Computed values

According to GFN1-xTB (tight binding), tetradymite-type Bi2Se2Te (+2.4% shear strain between [1-100] and [11-20]) has an E_strain of 0.910 meV atom⁻¹ and a shear stress of 0.455 GPa. According to HSE12, Pd3Zn [Pm-3m] (-1.5% biaxial strain in the (001) plane) has a min. optical phonon freq. at Γ (imag. as negative) of 121.0 1/cm. According to PBEsol, Zn2HgS3 [C2, monoclinic] has an E_form of -0.50 eV atom⁻¹. According to SevenNet-0 (machine-learned potential), Mg2VTaN4 [P2/m] (remark: without LO-TO splitting) has a highest phonon wavenumber at q = 0 (without LO–TO splitting) of 518 1/cm. According to HLE17, ZnCsSb [P6_3/mmc, hexagonal] has a calculated min. direct gap of 0.612 eV. According to HISS, Nb2Mg3O8 [C2/m, monoclinic] (-1.5% uniaxial strain along [001]) has a calculated min. direct gap of 7.094 eV, an E_strain of 1.295 meV atom⁻¹ and a uniaxial tensile stress (negative in compression) of -2.367 GPa. According to r²SCAN, GaInNa2H4 [Amm2, orthorhombic] (+2.4% uniaxial strain along [001]) has an a-axis length of 4.553 Å, a b lattice parameter of 4.978 Å, a c of 11.61 Å, a density of 2.961 g/cm^3, a ⟨d_NN⟩ of 1.904 Å and a shortest bond length from Na to its first coordination sphere of 2.434 Å. At the r²SCAN level, RbScO2 [P63/mmc] (+2% uniaxial strain along [1-100], other dimensions held) (remark: without LO-TO splitting) shows a highest phonon wavenumber at q = 0 (without LO–TO splitting) of 589 1/cm.